Calculated properties

formula; space group; system; functional; remark; result
SrMgPdSi2(100); I-4m2, tetragonal; 4.2 Å film; DFT (r2SCAN); -; "average nearest-neighbor distance ⟨dNN⟩ 2.584 Å; slab thickness between the outermost nuclei 3.659 Å; shortest interatomic distance 2.331 Å"
Si2Te; Cmcm, orthorhombic; isolated sheet, 1 layer; hybrid DFT (HSE06); doubtful; calculated Eg^dir 0.288 eV